Calculated properties

fragmentation of adsorbed Ta(C$_2$H$_5$)F$_4$ into TaF$_4$ and C$_2$H$_5$ adspecies on Al-terminated Al$_3$Ta(110); harmonic transition-state theory on optB88-vdW//rev-vdW-DF2 (remark: the same calculation in rev-vdW-DF2 missed its lab check on barriers; the saddle has no imaginary mode on a rigid slab; the saddle is mainly another motion than the bond's breaking); log10(k$_f$/s⁻¹) at 200 °C 8.5; log10(k$_f$/s⁻¹) at 300 °C 9.3; log10(k$_f$/s⁻¹) at 400 °C 9.8; 300 °C reverse rate constant per site at unit coverages, log10(k/s⁻¹) 7.1
Si(CH$_3$)$_2$(OH)(ads) → Si(CH$_3$)$_2$(ads) + OH(ads) on Ru(0001); harmonic transition-state theory on optB88-vdW//rev-vdW-DF2 (remark: the same calculation in rev-vdW-DF2 missed its lab check on barriers); log10(k$_f$/s⁻¹) at 200 °C 4.8; log10(k$_f$/s⁻¹) at 300 °C 6.2; log10(k$_f$/s⁻¹) at 400 °C 7.2; 300 °C reverse rate constant per site at unit coverages, log10(k/s⁻¹) 8.9
decomposition of surface-bound C$_2$H$_2$ to 2 surface-bound CH fragments on the Pt(111) facet; harmonic transition-state theory on r²SCAN+rVV10//rev-vdW-DF2 (remark: the same calculation in rev-vdW-DF2 missed its lab check on barriers; no saddle, as the path falls straight to the products); log10(k$_f$/s⁻¹) at 200 °C 3.8; log10(k$_f$/s⁻¹) at 300 °C 5.3; log10(k$_f$/s⁻¹) at 400 °C 6.5; 300 °C reverse rate constant per site at unit coverages, log10(k/s⁻¹) -1.8; log10 of the reaction probability per incident gas molecule at 300 °C 0.0
reaction Ni(iPr-amd)* → Ni(CH3CH(CH3)NC(CH2)NCH(CH3)CH3)* + H* on Ni/Si-terminated NiSi(111), iPr-amd: N,N'-diisopropylacetamidinate; harmonic transition-state theory on r²SCAN+rVV10//rev-vdW-DF2 (remark: the same calculation in rev-vdW-DF2 missed its lab check on barriers); log10(k$_f$/s⁻¹) at 200 °C -2.8; log10(k$_f$/s⁻¹) at 300 °C -0.2; log10(k$_f$/s⁻¹) at 400 °C 1.7; 300 °C reverse rate constant per site at unit coverages, log10(k/s⁻¹) -0.9